Q: What does HSE06-D3(BJ)//r²SCAN+rVV10 give for the reaction AsH3(g) → AsH2* + H* (dissociative adsorption; AsH2 goes to the Ga atom and H to the As atom) at two bonded surface atoms (bare Ga and bare As) on clean GaAs(110) surface under −1.5% in-plane strain (surface supercell of 1.31 nm²) (remark: r2SCAN+rVV10 missed its lab check on barriers)?
A: The activation barrier (from the adsorbed state) is 1.27 eV, the transition-state energy (relative to the separated reactants) is 0.44 eV and the reverse barrier is 0.76 eV.

Task: estimate the ωB97M-V//r²SCAN+rVV10 result for the ligand transfer F* + Sn(acac)2 → acac* + SnF(acac), which hands acac to a top Y atom (originally bonded to 8 F) on YF3 (010) (cell area 1.66 nm²) (remark: r2SCAN+rVV10 missed its lab check on barriers; a lower path may exist).
Answer: activation barrier (from an intermediate) 0.50 eV, transition-state energy (relative to the separated reactants) -1.03 eV and reverse barrier (from the adsorbed products) 0.46 eV

Q: What does HSE06-D3(BJ)//r²SCAN+rVV10 with a ωB97M-V cluster correction give for the reaction (O)2AlCl* + H2O → (O)2Al(OH)* + HCl (co-reactant's ligand exchange; following O-H* + AlCl3 → O-AlCl2* + HCl and then O-H* + O-AlCl2* → (O)2AlCl* + HCl; the grafted Al is bonded to two O and one OH of the surface) on SiO2 (amorphous, OH coverage 4.1 nm⁻²) (simulation cell of area 1.45 nm²) (remark: r2SCAN+rVV10 missed its lab check on barriers; a lower path may exist; no saddle was found; one patch of a glass that a learned potential made)?
A: The activation barrier (from the adsorbed state) is 1.83 eV and the overall barrier (largest rise from any state to a later one, desorption included) is 1.83 eV.

Task: estimate the HSE06-D3(BJ)//r²SCAN+rVV10 result for the reaction N-AlMeCl* + N2H4 → N-AlCl(NHNH2)* + CH4 (co-reactant's ligand exchange; following N-H* + AlMe2Cl → N-AlMeCl* + CH4; the grafted Al is bonded to one N and two NH2 of the surface) on β-Si3N4(0001) with 6.0 NH2 and 6.0 NH per nm² (1.50 nm² cell) (remark: r2SCAN+rVV10 missed its lab check on barriers).
Answer: activation barrier (from the adsorbed state) 1.44 eV, transition-state energy (relative to the separated reactants) 0.91 eV and reverse barrier (from the adsorbed products) 1.74 eV